First-principles data

r2SCAN+rVV10 with HSE06 band edges run on I-4 ZnAl2Se4(100) on Pm-3m CsPbF3(100) (remark: this method missed its lab check) finished: conduction offset (film less substrate) = -2.51 eV
r2SCAN+rVV10 run on MgGeP2(001) [I-42d]/Sr3As4(110) [Fdd2] interface finished: work of separation = 1.14 J/m², interface dipole = 1.17 eV